First-principles data

Q: What does PBE0 give for the point defect P(O) in rutile (titanium dioxide) (1 in 16)?
A: The calculated widest band gap in the vicinity of the Fermi level is 2.557 eV, the calculated E_gap (HOMO-LUMO) is 2.557 eV and the maximum spin magnetic moment on a single atom is 0.377 μB.
In experiments on undoped TiO2 (rutile, P42/mnm), the band gap is 3.0 eV (bulk).

Q: What does PET-OMat-S (machine-learned potential) give for the (110) surface of PtInGa [F-43m] (6.6 Å film)?
A: The specific surface energy is 0.7 J m⁻².

Q: What does revPBE give for VNiF [R3m, no. 160] (remark: doubtful: it includes the strain energy of another functional's geometry)?
A: The formation energy is -0.9 eV per atom.

Q: What does DFT (PBEsol) give for a (111) surface slab of Ni3Fe (about 8 Å thick)?
A: The electronic density of states near the Fermi level (within about 0.2 eV) is 0.832 states/eV per atom and the maximum spin magnetic moment on a single atom is 2.888 μB.

Task: estimate the DFT (r2SCAN) result for the point defect Pb(Sn) in alpha-tin monosulfide [Pnma, no. 62] (1 in 16).
Answer: lattice constant a 11.42 Å, unit-cell parameter b 3.968 Å, lattice constant c 4.539 Å, average of the 3 shortest interatomic distances from the doping site 2.769 Å and atomic volume change ΔΩ/Ω0 0.437 %

Q: What does DFT (PBE) give for PtAs [P63/mmc, no. 194]?
A: The electronic density of states near the Fermi level (within about 0.4 eV) is 0.486 states/eV per atom.

Q: What does DFT (PBE) give for the point defect Va(Al)^0 (site 3 of 6) in ordered Ga0.25Al0.75As [Pm, no. 6] (32-atom cell)?
A: The average outward breathing displacement of the defect's nearest neighbours is -0.051 Å and the greatest distance moved by any host atom is 0.136 Å.

Q: What does DFT (PBE) give for the (010) surface of Ta4WTiC6 [C2/m, no. 12] (4.7 Å film)?
A: The work function Φ is 4.2 eV.

Q: What does DFT (PBE) give for the (010) surface of InSe [Pnnm] (16.7 Å film)?
A: The avg. NN distance rNN is 2.710 Å, the slab thickness d between the centres of the outermost atoms is 13.77 Å and the shortest nearest-neighbor distance is 2.692 Å.

Q: What does SevenNet-0 (machine-learned potential) give for CdZn5S2O4 [P3m1]?
A: The GH is 27.37 GPa, the modulus of elasticity (Hill average) is 74.40 GPa, the elastic modulus C11 is 126.1 GPa, the elastic modulus C12 is 71.59 GPa, the elastic modulus C13 is 64.11 GPa and the elastic modulus C33 is 140.1 GPa.

Q: What does SevenNet-0 (machine-learned potential) give for ordered InP0.5As0.5 [P-4m2, no. 115]?
A: The incompressibility is 50 GPa.

Task: estimate the DFT (PBEsol) result for the point defect Ru(Fe) (next to 4 Fe and 8 Pt) in Fe5Pt2Ni3 [P4/mmm, no. 123] (10% Ru).
Answer: lattice constant a 2.595 Å, lattice constant c 17.86 Å, average of the 12 shortest interatomic distances from the doping site 2.662 Å and atomic volume change ΔΩ/Ω0 0.877 %

Q: What does MACE-MPA-0 (machine-learned potential) give for YScTa2O8 [P1, no. 1]?
A: The polycrystalline transverse sound velocity is 3.230 km/s and the elastic Debye temperature θD is 472.2 K.

Q: What does DFT (r2SCAN) give for Ag substituting for Ti (next to 4 Ge, 2 Si and 6 Ti) in TiVSiGe [Pmm2] (1 in 8) (remark: doubtful)?
A: The energy of substitution is 2.4 eV.

Q: What does DFT (PBE) give for the (001) surface of Zn [Fm-3m] (5.8 Å film) (remark: doubtful: it includes the strain energy of another functional's geometry)?
A: The specific surface energy is 0.8 J m⁻².
Experiment gives Zn (P63/mmc) a mean surface energy of 0.83 J/m² (solid at melting point).

Q: What does DFT (r2SCAN) give for a neutral Ge vacancy (site 5 of 5) in Ge5Si3 [P3m1] (32-atom cell) (remark: doubtful: the smearing may have much effect on the result)?
A: The total magnetic moment per cell is 0.001 μB and the maximum spin magnetic moment on a single atom is 0.000 μB.

Task: estimate the DFT (LDA) result for the point defect F(O) (next to 2 Ge and 1 Si) in ordered Ge0.5Si0.5O2 [Cmmm, no. 65] (1 in 16) (remark: doubtful: it includes the strain energy of another functional's geometry).
Answer: energy of substitution 2.2 eV

Task: estimate the DFT (PBEsol) result for ZrMoN2 [P-6m2].
Answer: electronic density of states near the Fermi level (within about 0.4 eV) 0.287 states/eV per atom

Task: estimate the DFT (PBEsol) result for ordered InAs0.8Sb0.2 [R3m, no. 160].
Answer: calculated energy band gap 0.0 eV

Q: What does DFT (LDA) give for a sheet of YCI [C2/m] (2 layers)?
A: The cleavage energy Ecl is 0.1 J m⁻².

Task: estimate the DFT (PBEsol) result for the (110) surface of B2 YRh [Pm-3m, no. 221] (12.0 Å film).
Answer: avg. NN distance rNN 2.867 Å, slab thickness d between the centres of the outermost atoms 9.730 Å and shortest nearest-neighbor distance 2.766 Å

Q: What does DFT (PBE) give for the point defect Sb(Sn) in CdSnF6 [R-3, no. 148] (1 in 4)?
A: The calculated widest band gap in the vicinity of the Fermi level is 2.930 eV and the calculated E_gap (HOMO-LUMO) is 0.000 eV.

Q: What does PBE+D3(BJ) give for ordered W0.5Mo0.5Te2 [Cm, no. 8]?
A: The incompressibility is 48 GPa.

Q: What does optB88-vdW give for Sb substituting for Te (site 2 of 6) in HfZrSeTe3 [P3m1] (1 in 18)?
A: The electronic density of states near the Fermi level (within about 0.4 eV) is 0.308 states/eV per atom.